Computed values

* amorphous indium gallium zinc oxide with an atomic ratio of In:Ga:Zn = 2:2:1, O atom (bonded to 2 In and 1 Zn at 1.91 to 2.09 Å), melt-quench model no. 4, without defects: r²SCAN with semicore states (remark: such values missed their lab check; a learned potential made the glass) C_Q(¹⁷O) 5.87 MHz
* thiophene adsorbed on dried amorphous SiO2, with strained, exposed Si and 1.4 free OH per nm², coverage 0.69 per nm², intact: r²SCAN+rVV10 (remark: one small patch, and a learned potential made the glass; the surface is metastable, as it has a lower form) shortest nonbonded distance from C of the adsorbed species to H of the substrate surface 2.17 Å
* Co/Co(1 ML)/Cu(111) with the overlayer pseudomorphic, single adatom: transition-state theory on r²SCAN+rVV10 with PBEsol's prefactor (remark: not checked against measurements; the added element's arrangement is assumed) surface-diffusion hop rate per path, lowest-barrier direction, 25 °C 1.3e+11 s⁻¹
* near-interface V_O, monoclinic HfO₂(001) on amorphous SiO₂, z = 4.6 Å into a-SiO₂ (z = 0 at interface 2), bonding neighbors: 2 Si: HISS (remark: one site in one model; not converged with the cell's size; the same calculation in HSE06 missed its lab check) height of the +2/0 charge-state transition level above the valence band maximum of monoclinic HfO₂ 2.17 eV